DFT results

revTPSS run on MgGeN2 (P21/c), +2% biaxial strain in the (010) plane, other dimensions held finished: energy relative to the unstrained cell = 2.627 meV/atom, mean in-plane stress, positive in tension = 5.814 GPa
optB88-vdW run on AuCuSn₈ (C222), +2% [100] uniaxial strain, lateral dimensions fixed finished: energy relative to the unstrained cell = 2.422 meV/atom, uniaxial stress, positive in tension = 1.298 GPa